Calculated properties

| Crystal | Symmetry | Theory | Computed bandgap [eV] |
|---|---|---|---|
| AlNa3As2 | Ibam, #72 | HSE06 | 1.64 |
| AlSr2O4 | I4/mmm, #139 | r²SCAN | 0.00 |
| CuMn2P3O12 | P-1, #2 | r2SCAN+U | 0.48 |
| SrI2 (strontium iodide) | Pnma, #62 | HSE06 | 4.77 |